Q: What does HSE06 give for a Li atom occupying a Si lattice site in zircon (ZrSiO4)?
A: The nearest-neighbour distance d_NN of Li (neighbour: O), charge +3 is 1.82 Å, the Li off-site displacement, q = +3 is 1.87 Å, the nearest-neighbour distance d_NN of Li (neighbour: O), charge +2 is 1.76 Å, the Li off-site displacement, q = +2 is 1.87 Å, the nearest-neighbour distance d_NN of Li (neighbour: O), charge +1 is 1.76 Å and the Li off-site displacement, q = +1 is 1.77 Å.

Task: estimate the HSE06 result for a Li atom occupying a Ba lattice site in tetragonal barium titanate (P4mm) (remark: the perfect host is probably unstable at 0 K).
Answer: nearest-neighbour distance d_NN of Li (neighbour: O), charge +1 1.96 Å, Li off-site displacement, q = +1 0.89 Å, nearest-neighbour distance d_NN of Li (neighbour: O), charge -1 2.06 Å and Li off-site displacement, q = -1 1.15 Å

Task: estimate the HSE06 result for a Li atom occupying a Sc lattice site in C-type scandium oxide (Wyckoff 8a site, 6-fold coordinated by O, mean neighbour distance 2.12 Å).
Answer: nearest-neighbour distance d_NN of Li (neighbour: O), charge +3 1.93 Å, Li off-site displacement, q = +3 0.93 Å, nearest-neighbour distance d_NN of Li (neighbour: O), charge +2 1.93 Å, Li off-site displacement, q = +2 0.81 Å, nearest-neighbour distance d_NN of Li (neighbour: O), charge -2 2.20 Å and Li off-site displacement, q = -2 0.04 Å